B19 IrMo [Pmma, #51] was studied in DFT-r2SCAN, where its magnitude of CQ(Ir) equals 114 MHz and its highest nuclear quadrupole resonance frequency of iridium equals 57.4 MHz. ZnAu2Hf [P63/mmc, #194] was studied in DFT-r2SCAN, where its magnitude of CQ(Au) equals 16.9 MHz and its highest nuclear quadrupole resonance frequency of gold equals 8.44 MHz. Within r²SCAN+rVV10, HgCsBr2 [I-42m, #121] is found to have a magnitude of CQ(Hg) of 323 MHz and a highest nuclear quadrupole resonance frequency of mercury of 164 MHz. Al2IrBa [R3m, #160] was studied in DFT-r2SCAN, where its magnitude of CQ(Ir) equals 566 MHz and its highest nuclear quadrupole resonance frequency of iridium equals 283 MHz. Within DFT-r2SCAN, Au4Pd2Pu [I4/mmm, #139] is found to have a magnitude of CQ(Au) of 278 MHz and a highest nuclear quadrupole resonance frequency of gold of 155 MHz. Within DFT-r2SCAN, Ca2Ir2Al [C2/c] is found to have a magnitude of CQ(Ir) of 651 MHz and a highest nuclear quadrupole resonance frequency of iridium of 329 MHz. Within DFT-r2SCAN, AuLaBa2 [P4mm, #99] is found to have a magnitude of CQ(Au) of 101 MHz and a highest nuclear quadrupole resonance frequency of gold of 50.5 MHz. InLa4Ge [P21/m, #11] was studied in DFT-r2SCAN, where its magnitude of CQ(Ge) equals 25.0 MHz and its highest nuclear quadrupole resonance frequency of germanium equals 4.11 MHz. Within r²SCAN+rVV10, IrCeI [P-3m1, #164] is found to have a magnitude of CQ(I) of 45.9 MHz and a highest nuclear quadrupole resonance frequency of iodine of 13.8 MHz. Li2Ba3TaO6 [P-3m1] was studied in DFT-r2SCAN, where its magnitude of CQ(Ta) equals 469 MHz, its highest nuclear quadrupole resonance frequency of tantalum equals 101 MHz, its Vzz(O) equals -1.25 ×10²¹ V/m², its EFG asymmetry parameter η at the O site equals 0.61, its magnitude of CQ(O) equals 0.775 MHz and its highest nuclear quadrupole resonance frequency of oxygen equals 0.219 MHz. Within r²SCAN+U, Au2NiF8 [P21/c, #14] is found to have a magnitude of CQ(Au) of 343 MHz and a highest nuclear quadrupole resonance frequency of gold of 172 MHz. IrRu5Nb2 [Pbam, #55] was studied in DFT-r2SCAN, where its magnitude of CQ(Ir) equals 87.1 MHz and its highest nuclear quadrupole resonance frequency of iridium equals 44.3 MHz.